{"formula": "tetragonal TlCuMgCdS4", "sg": "I-4, tetragonal", "xc": "r2SCAN+rVV10", "bulk modulus [GPa]": 65}
{"formula": "tetragonal Mg4InGa7Te16", "sg": "P-4, tetragonal", "xc": "DFT (r2SCAN)", "bulk modulus [GPa]": 29}
{"formula": "La13Nd6O28", "sg": "P-3m1", "xc": "DFT (r2SCAN)", "bulk modulus [GPa]": 123}
{"formula": "monoclinic Ac5RuS4", "sg": "C2/m, monoclinic", "xc": "DFT (r2SCAN)", "bulk modulus [GPa]": 61}